Simulation summary

Compound	Symmetry	Functional	Remark	Net magnetic moment [μB/atom]
TmCuO2	Pnnm	r2SCAN	4f moments left out	0.0